## parallel bilayer of GaSe in AbbA AbbA stacking, under a normal load of 2 GPa, stacking sequence read from the bottom, uppercase = anion
r2SCAN+rVV10 results
remark: not checked against measurements
stacking energy (enthalpy) relative to AbbA BccB: 161.52 meV per unit cell
van der Waals gap (distance between facing atomic planes): 3.617 Å